DFT results

Hole transport in Nb2Ir2InSb [I-42d, #122] was studied in HSE06 + spin-orbit coupling, where its maximum S²σ/τ at 300 K equals 9.4 ×10¹⁰ W/(m K² s), its maximum S²σ/τ at 600 K equals 25 ×10¹⁰ W/(m K² s) and its maximum S²σ/τ at 900 K equals 40 ×10¹⁰ W/(m K² s).